First-principles data

Formula	Symmetry	System	Method	Remark	Isotropic ⁷³Ge hyperfine coupling a [MHz]	Axial ⁷³Ge hyperfine coupling b (A∥ = a + 2b) [MHz]
diamond-cubic Ge	Fd-3m	P on Ge's site next to a vacancy of Ge, at the measured lattice, charge -2, spin 1/2, about Cs symmetry, nucleus: Ge with 4 Ge at 2.45 to 2.46 Å, 4.32 Å from the atom with the most spin, mean of 2 alike	DFT-HSE06	probably depends on the cell's size; sensitive to the k-mesh; the isotropic part lacks core polarization	-4.35	-1.02